Formula  System  Theory  Remark  Quadrupole coupling C_Q of ¹⁷O [MHz]
amorphous InGaZnO4 (cooled at 3 K/ps)  O atom (bonded to 2 In and 1 Ga; 2.29 Å from the defect) at an O vacancy (charge +2; the missing O was bonded to 3 In and 1 Zn; nearest metals In at 2.2 Å, In at 2.3 Å, In at 2.6 Å, Zn at 2.7 Å and Ga at 3.1 Å)  HSE06 on r2SCAN geometries  such values missed their lab check; a learned potential made the glass  6.21